Calculated properties

With r²SCAN+rVV10, we obtain for a chromium dopant on a tin site (Cr_{Sn}) in L12 Pd3Sn in Pm-3m, no. 221 (1 in 8) (remark: doubtful: the moment doesn't fit the electron count, so bands are partly filled on this k-mesh) a net spin moment of the cell of 3.443 μB and a largest spin moment on one atom of 3.535 μB.
Calculations on neutral antisite calcium on the platinum sublattice (Ca_{Pt}) (4-fold site) in tetragonal Ca2Pt3CuGa4 in P-4m2, no. 115 (30-atom cell, from the pure elements) with GGA-PBEsol yield a formation energy of 2.29 eV.
Calculations on Sb substituting for Fe in bcc Fe in Im-3m (1 in 32) with GGA-PBEsol yield a density of states within about 0.4 eV of the Fermi level of 0.900 states/eV per atom, a spin polarisation near the Fermi level of 31.09 %, a net spin moment of the cell of 66.08 μB and a largest spin moment on one atom of 2.235 μB.
With SCAN+rVV10, we obtain for the wolframite-type ferrous molybdate(110) surface in P2/c, no. 13 (10.7 Å film) (remark: doubtful) a work function of 5.60 eV.
Calculations on the cubic NbGe(001) surface in P2_13, no. 198 (7.6 Å film) with r²SCAN yield a density of states within about 0.2 eV of the Fermi level of 0.566 states/eV per atom.
Calculations on the (001) surface of Na2AgCl3 in I4/mmm (8.3 Å film) with r²SCAN yield a surface energy of 0.19 J/m².
With GGA-PBEsol, we obtain for rhombohedral BaBiSbB2O7 in R3, no. 146 a mean electronic relative permittivity of 4.404, a long-wavelength refractive index (mean over directions) of 2.099 and a birefringence (extraordinary less ordinary index) of -0.299.
Calculations on orthorhombic Zr2Pt2GaSb in Fdd2, no. 43 with B3PW91 yield a theoretical widest gap near the Fermi level of 1.848 eV and a theoretical gap between filled and empty levels of 1.848 eV.
Calculations on a sheet of trigonal NbCoTe2 in P3m1, no. 156 (2 layers) with r²SCAN+D3(BJ) yield a cleavage energy of 0.54 J/m².
With HSE03, we obtain for H substituting for O in Sc3SnO in Pm-3m (1 in 8) a density of states within about 0.4 eV of the Fermi level of 0.738 states/eV per atom.
With HSE, we obtain for the (10-10) surface of Zr3PtCu2Al3 in P-62m (5.7 Å film) (remark: doubtful: it includes the strain energy of another functional's geometry) a surface energy of 2.26 J/m².
Calculations on the monoclinic TiCoNi4Al4(010) surface in Cm, no. 8 (6.1 Å film) with r²SCAN+rVV10 yield a density of states within about 0.2 eV of the Fermi level of 0.637 states/eV per atom.
With SevenNet-l3i5 (machine-learned potential), we obtain for the β-tellurium(VI) oxide(10-10) surface (4.3 Å film) (remark: doubtful: the cells may differ in a second way, such as a distortion that only some of them made, so their differences needn't come from the stated change) a surface energy of 0.43 J/m².
With HSE, we obtain for the monoclinic ZnSnPSb(010) surface in Cc, no. 9 (4.2 Å film) a theoretical smallest direct gap of 1.533 eV.
Calculations on a sheet of monoclinic SnZrBr6 in C2/m, no. 12 (1 layer) with r²SCAN+D3(BJ) yield an electron affinity of 4.35 eV.
With HSE, we obtain for the (101) surface of Nb4CoAs in P4/mcc (7.8 Å film) (remark: doubtful: it includes the strain energy of another functional's geometry) a surface energy of 2.30 J/m².